compound, space group, case, theory, work function [eV]
Ti2Fe3Al, "Cmcm, No. 63", (1 1 0) surface plane, r2SCAN, 4.06